DFT results

At the r2SCAN+rVV10 level, Ir(111) in contact with MgCO3(10−14) (calcite type) shows an interfacial spacing d of 2.40 Å.